Computed values

Ba1 Cl1 Lu1 O2 (Cmcm, #63) was studied in r²SCAN, where its ρ_calc equals 6.38 g/cm3, its energy relative to the most stable decomposition products equals 86 meV per atom and its E_coh equals 6.00 eV atom⁻¹.

Mn2Co3IrSi2 (P-4m2) was studied in r²SCAN, where its ρ_calc equals 9.55 g/cm3, its E_coh equals 5.16 eV atom⁻¹ and its electronic density of states at the Fermi level N(EF) equals 0.249 per eV per atom.

K1 Te2 Y1 (R-3m, #166) was studied in r²SCAN, where its ρ_calc equals 4.46 g/cm3, its energy relative to the most stable decomposition products equals -153 meV per atom and its E_coh equals 4.05 eV atom⁻¹.

Within r²SCAN+U, F6 Fe1 K1 Tl2 (C2/m, #12) is found to have a ρ_calc of 5.91 g/cm3 and an energy relative to the most stable decomposition products of -5 meV per atom.

Cs2FeSbSe4 (C2/m) was studied in r²SCAN+rVV10, where its ρ_calc equals 4.21 g/cm3, its energy relative to the most stable decomposition products equals 66 meV per atom and its E_coh equals 3.36 eV atom⁻¹.

Pt4 Ru4 Sb1 (I41/amd, #141) was studied in r²SCAN, where its ρ_calc equals 15.19 g/cm3, its energy relative to the most stable decomposition products equals 40 meV per atom, its E_coh equals 5.70 eV atom⁻¹ and its electronic density of states at the Fermi level N(EF) equals 0.59 per eV per atom.

Within PBE, B1 Cu1 Ir1 (Fdd2, #43) is found to have a ρ_calc of 12.38 g/cm3, an energy relative to the most stable decomposition products of -39 meV per atom, an E_coh of 5.89 eV atom⁻¹ and an electronic density of states at the Fermi level N(EF) of 0.18 per eV per atom.

Within r²SCAN, As2 Li1 Mn1 Zn1 (I-4, #82) is found to have a ρ_calc of 4.69 g/cm3, an energy relative to the most stable decomposition products of 138 meV per atom, an E_coh of 2.82 eV atom⁻¹ and an electronic density of states at the Fermi level N(EF) of 0.18 per eV per atom.

Bi1 Cs1 O6 Pb2 (C2/m, #12) was studied in r²SCAN, where its ρ_calc equals 6.34 g/cm3 and its E_coh equals 3.69 eV atom⁻¹.

Cd1 Ir3 S5 Sb3 (R3, #146) was studied in r²SCAN+rVV10, where its ρ_calc equals 8.81 g/cm3, its energy relative to the most stable decomposition products equals 277 meV per atom, its E_coh equals 4.32 eV atom⁻¹ and its electronic density of states at the Fermi level N(EF) equals 0.55 per eV per atom.

Within r²SCAN+rVV10, K1 Ni1 O2 (P2/m, #10) is found to have a ρ_calc of 4.49 g/cm3, an energy relative to the most stable decomposition products of 142 meV per atom and an E_coh of 4.12 eV atom⁻¹.

H2IClO5 (Cm) was studied in r²SCAN+D4, where its ρ_calc equals 3.04 g/cm3 and its energy relative to the most stable decomposition products equals 240 meV per atom.

Ag1 Cu1 La2 Se4 (P21, #4) was studied in r²SCAN, where its ρ_calc equals 6.42 g/cm3, its energy relative to the most stable decomposition products equals -3 meV per atom and its E_coh equals 4.63 eV atom⁻¹.

Li2WTcO6 (R3) was studied in r²SCAN+U, where its ρ_calc equals 6.44 g/cm3 and its energy relative to the most stable decomposition products equals 34 meV per atom.

Within PBE, Ba1 F6 Ni2 (Fm-3m, #225) is found to have a ρ_calc of 4.68 g/cm3, an energy relative to the most stable decomposition products of 18 meV per atom and an E_coh of 4.47 eV atom⁻¹.

Na2 Se3 Zr1 (C2/m, #12) was studied in r²SCAN+rVV10, where its ρ_calc equals 4.40 g/cm3, its energy relative to the most stable decomposition products equals -81 meV per atom and its E_coh equals 4.27 eV atom⁻¹.

AgTaS3 (Cmcm) was studied in r²SCAN, where its ρ_calc equals 6.86 g/cm3, its energy relative to the most stable decomposition products equals 0 meV per atom and its E_coh equals 4.74 eV atom⁻¹. Experiment gives AgTaS3 (phase not stated) a density of 6.82 g/cm³ (orthorhombic, layered).

Within r²SCAN, In1 Lu3 O6 (R3, #146) is found to have a ρ_calc of 9.11 g/cm3, an energy relative to the most stable decomposition products of 51 meV per atom and an E_coh of 6.55 eV atom⁻¹.

Within r²SCAN, Gd1 H2 (Fm-3m, #225) is found to have a ρ_calc of 7.16 g/cm3, an energy relative to the most stable decomposition products of -23 meV per atom, an E_coh of 3.64 eV atom⁻¹ and an electronic density of states at the Fermi level N(EF) of 0.23 per eV per atom. Experimentally, it has a density of 7.08 g/cm³.

Ir1 Sc2 (Fd-3m, #227) was studied in r²SCAN, where its ρ_calc equals 8.11 g/cm3, its energy relative to the most stable decomposition products equals 49 meV per atom, its E_coh equals 5.86 eV atom⁻¹ and its electronic density of states at the Fermi level N(EF) equals 1.08 per eV per atom.

Within r²SCAN+rVV10, Ag1 Fe1 Se2 (Pc, #7) is found to have a ρ_calc of 5.75 g/cm3, an E_coh of 3.48 eV atom⁻¹ and an electronic density of states at the Fermi level N(EF) of 0.22 per eV per atom.

Mn1 O3 Zn1 (R3c, #161) was studied in r²SCAN, where its ρ_calc equals 5.93 g/cm3 and its E_coh equals 4.46 eV atom⁻¹.

Within r²SCAN, EuNi4Cu (P63/mmc) is found to have a ρ_calc of 8.97 g/cm3, an energy relative to the most stable decomposition products of 7 meV per atom, an E_coh of 4.23 eV atom⁻¹ and an electronic density of states at the Fermi level N(EF) of 1.21 per eV per atom.

Within r²SCAN, N3 Pa1 Sb2 U2 (P4/nmm, #129) is found to have a ρ_calc of 10.33 g/cm3, an energy relative to the most stable decomposition products of 47 meV per atom, an E_coh of 6.02 eV atom⁻¹ and an electronic density of states at the Fermi level N(EF) of 0.51 per eV per atom.

Within r²SCAN, Br1 In1 S1 (Pmn21, #31) is found to have a ρ_calc of 4.07 g/cm3, an energy relative to the most stable decomposition products of 45 meV per atom and an E_coh of 3.07 eV atom⁻¹.

Cl6 K2 Re1 (P4/mmm, #123) was studied in r²SCAN+rVV10, where its ρ_calc equals 3.46 g/cm3, its energy relative to the most stable decomposition products equals 206 meV per atom, its E_coh equals 3.40 eV atom⁻¹ and its electronic density of states at the Fermi level N(EF) equals 0.35 per eV per atom. In experiments on Cl6 K2 Re1 (Fm-3m), the density is 3.34 g/cm³ (298 K).

WB2C2 (P63/mmc) was studied in HSE06, where its ρ_calc equals 9.71 g/cm3.

Within r²SCAN+rVV10, Au2 Mg1 O4 (I41/a, #88) is found to have a ρ_calc of 7.58 g/cm3 and an E_coh of 3.72 eV atom⁻¹.

MnNi3Be2 (P4/mmm) was studied in r²SCAN, where its ρ_calc equals 7.10 g/cm3, its energy relative to the most stable decomposition products equals 7 meV per atom, its E_coh equals 4.53 eV atom⁻¹ and its electronic density of states at the Fermi level N(EF) equals 0.20 per eV per atom.

Cu1 Mn2 Ni1 (Fm-3m, #225) was studied in r²SCAN, where its ρ_calc equals 7.54 g/cm3, its E_coh equals 3.88 eV atom⁻¹ and its electronic density of states at the Fermi level N(EF) equals 0.50 per eV per atom.

Within r²SCAN, K3 O3 Pr1 (C2/m, #12) is found to have a ρ_calc of 3.19 g/cm3.

Within r²SCAN+rVV10, Ag1 Au1 Br3 Cl1 (Cc, #9) is found to have a ρ_calc of 5.95 g/cm3, an energy relative to the most stable decomposition products of 6 meV per atom and an E_coh of 2.48 eV atom⁻¹.